Simulation summary

r2SCAN+rVV10 shifted to the HSE06 gap predicts that monoclinic Br6CdPdRb (C2) has a 589 nm refractive index for polarization 24° off the c-axis of 2.18, an index of refraction at 27° to the a-axis for a wavelength of 589 nm of 2.22 and an index of refraction at 589 nm for light polarized almost perpendicular to the ac-plane of 2.31. r2SCAN+rVV10 gives monoclinic C13H19NO3 (P21) a bulk elastic modulus of 14 GPa. r2SCAN+rVV10 gives orthorhombic AuRbS2Zn (Cmme) an electron effective mass along the a axis of 0.49 mₑ, an electron effective mass along c of 0.51 mₑ and a me*[010] of 0.52 mₑ. r2SCAN+rVV10 predicts that monoclinic Cl4ORbU (C2/m) has a me*[010] of 17 mₑ, an electron effective mass m* along a direction tilted 9° from the reciprocal axis a* of 25 mₑ and a conduction-band effective mass at 9° from the c axis of 42 mₑ. r2SCAN+U predicts that tetragonal Cu2F6Rb3 (I4/mmm) has a Cu-site Vzz of -10.4 ×10²¹ V/m², a Cu quadrupolar asymmetry parameter ηQ of 0.00, an absolute value of eQV_zz/h at the copper nucleus of 55.1 MHz and a position of the highest-frequency peak in the copper NQR spectrum of 27.5 MHz. r²SCAN gives KAgNpS3 (Cmcm) a centre of gravity of the occupied Np 5f states with respect to the top of the valence band of -0.80 eV, a S 3p electron count per atom (filled states) of 4.7 and a centre of gravity of the occupied S 3p states with respect to the top of the valence band of -2.30 eV. r2SCAN+rVV10 shifted to the HSE06 gap predicts that monoclinic Na2PuSbSe4 (P2/m) has a RI at 589 nm (close to the ab-plane normal) of 2.86, a refractive index along the b axis at 589 nm of 3.32 and an index of refraction at 7° to the a-axis for a wavelength of 589 nm of 3.24. r²SCAN predicts that rhombohedral BaCuNiRh (R3m) has a ratio of absorption cross-section to particle volume for a small sphere suspended in water at wavelengths of 400 to 700 nm of 14 μm²/μm³ and a ratio of absorption cross-section to particle volume for a small sphere suspended in water at wavelengths of 700 to 1350 nm of 4.0 μm²/μm³.